Q: What does HSE06-D3(BJ)//r2SCAN+rVV10 with a ωB97M-V cluster correction give for the etch step (*Ge)GeF3 + H(g) → *Ge• + GeHF3(g) (H• breaking the last Ge-Ge back bond; once the site has reacted with 2 F2) on Ge(110), with one F on each top Ge atom (1.36 nm² cell) (remark: r2SCAN+rVV10 missed its lab check on barriers; a barrierless path may exist; its electronic state is in doubt; semilocal DFT tends to lower or remove radicals' barriers)?
A: The intrinsic barrier from the adsorbed state is 0.69 eV and the ETS − E_separated reactants is 0.71 eV.